Computed values

Within r2SCAN molecular dynamics, one impact of a neutral 35 eV Ar atom on (100) face of TiN with no adsorbed species (incident along the normal, aimed at a point 0.1 Å from the middle of the widest gap between the top atoms, on a line that passes 1.40 Å from N at the top and 1.58 Å from N at the top, slab at 0 K, depths below the host's highest atom, negative above it) (remark: one trajectory, not a mean) is found to have a distance between the projectile and the closest atom at time 29.8 fs of 1.73 Å, a distance between the projectile and the closest atom at time 52.6 fs of 2.51 Å, a distance between the projectile and the closest atom at time 117.1 fs of 2.43 Å, a distance between the projectile and the closest atom at time 147.1 fs of 2.68 Å, a distance between the projectile and the closest atom at time 170.1 fs of 3.25 Å and a distance between the projectile and the closest atom at time 192.6 fs of 4.28 Å.
Within r2SCAN, a Zn atom (neighbours O at 1.84, 1.86 and 1.95 Å; nearest metal Zn at 2.91 Å; 2.44 Å from the defect) at interstitial H (charge +1; as a hydroxyl; nearest metals Zn at 2.3 Å, Zn at 2.4 Å, In at 2.6 Å, In at 2.8 Å and In at 2.9 Å) in In-Zn-O in the amorphous phase (In:Zn at. ratio 1:3) (remark: such values missed their lab check; a learned potential made the glass) is found to have a C_Q (e²qQ/h) of ⁶⁷Zn of 56.5 MHz and an asymmetry parameter η of the electric field gradient tensor of 0.37.
The (Y_La + Si_La) complex in hexagonal La2O3 (charge 0, spin 1/2, about Cs symmetry, nucleus: Y with 7 O at 2.19 to 2.96 Å and 1 Si at 3.19 Å, part of the defect and with the most spin) was studied in r2SCAN on HSE06 geometries (remark: this charge is never the stable one), where its Voronoi spin population of the atom equals 0.120 electrons.
the reaction CoH(PF3)4* → CoH(PF3)3* + PF3* on Co/Si-terminated CoSi(100) precovered with 5.1 CH3 per nm² (1.56 nm² cell) was studied in rev-vdW-DF2 (remark: this method missed its lab check on clean surfaces' barriers; only an estimate, as no saddle converged; the clean surface's value is doubtful), where its transition-state energy relative to that on the clean surface, both referenced to the gas phase equals 1.15 eV.
The (F_i + Ca_Ga) complex in GaN (charge -1, spin 1/2, about C1 symmetry, nucleus: Ga with 4 N at 1.95 to 2.04 Å and 1 F at 2.00 Å, 2.04 Å from the atom with the most spin) was studied in PBEsol on HSE06 geometries, where its nuclear quadrupole coupling constant (NQCC) of gallium-69 equals 19.7 MHz and its Voronoi spin population of the atom equals -0.003 electrons.
Nb at the (11-23)[1-100] symmetric tilt grain boundary in hcp Ru (substituting for Ru 2.0 Å from the boundary plane, one solute atom per 0.83 nm²) was studied in r2SCAN (remark: this method missed its lab check), where its energy change on moving the solute from a substitutional site in bulk Ru to the segregation site equals -0.18 eV.
a Ga dangling bond (backed by two As and one O) near the interface of Al2O3 on cation-terminated In0.5Ga0.5As(001) (0.5 Å into the In0.5Ga0.5As from interface 2, the lower cation-terminated (001) face of In0.5Ga0.5As against Al2O3, total charge 0, reaction: Ga• + HCl → Ga-Cl + H) was studied in HISS (remark: one path at one site in one model; the dangling bond's spin starts on another atom; not checked against measurements), where its reaction energy from isolated reactants to isolated products equals 0.48 eV.
cleavage of SiH3Cl* into SiH3* + Cl* on a tetragonal MoSi2(112) slab terminated by Si and pre-covered by 2.4 (CH3)3CN per nm² (1.65 nm² cell) was studied in optB88-vdW//rev-vdW-DF2 (remark: the same calculation in rev-vdW-DF2 missed its lab check on clean surfaces' barriers; the barrier may be too low, as DFT didn't follow the whole path), where its forward activation barrier from the adsorbed reactant equals 1.35 eV, its reverse barrier height, Eb,rev, from products at infinite separation on the surface equals 2.17 eV and its transition-state energy relative to the gas-phase reactant equals 0.90 eV.
Within PBEsol on HSE06 geometries, the (N_C + As_C) complex in C (Fd-3m, #227) (charge +1, spin 1/2, about Cs symmetry, nucleus: C with 4 C at 1.53 to 1.55 Å, 2.33 Å from the atom with the most spin, mean of 2 alike) is found to have a carbon-13 contact hyperfine coupling of 37.2 MHz, a ¹³C anisotropic hyperfine parameter b (A∥ = a + 2b) of 3.50 MHz and a Voronoi spin population of the atom of 0.034 electrons.
Within r2SCAN, ZrO2 (P21/c) (baddeleyite structure, axes a < b < c, β = 99°, in tension along [010], other stresses relaxed) is found to have a lowest phonon frequency at 10% tensile strain (small-supercell wavevectors, translational modes excluded, negative if imaginary) of 3.02 THz.
Within harmonic transition-state theory on rev-vdW-DF2, the decomposition of CH3CH(CH3)OH* to CH3C(CH3)OH* + H* on the (110) surface of molybdenum precovered with ethylbenzene at 1.7 molecules per square nanometer (1.75 nm² cell, PhEt: ethylbenzene) (remark: this method missed its lab check on clean surfaces' barriers; the search may have missed a lower arrangement of the layer; may be too fast, as any rise to the separated fragments isn't counted) is found to have a log10(kf/s⁻¹) at 200 °C of 4.0, a log10(kf/s⁻¹) at 300 °C of 5.6 and a log10(kf/s⁻¹) at 400 °C of 6.7.
Within r2SCAN ΔSCF, an O atom (neighbours Ga at 1.80 Å (which has 4 O), Ga at 1.91 Å (5 O), Ga at 1.96 Å (4 O); 2.47 Å from the defect) at an O vacancy holding two H (charge 0; as two H on metals; the missing O was bonded to 2 Ga and 1 Zn; nearest metals Ga at 1.7 Å, Zn at 1.8 Å, Ga at 2.1 Å, Ga at 3.0 Å and Ga at 3.3 Å) in Ga-Zn-O in the amorphous phase (Ga:Zn at. ratio 2:1) (remark: not checked against measurements; a learned potential made the glass) is found to have a core-electron binding energy shift ΔCEBE of O 1s from the O mean in the defect-free film of -0.17 eV.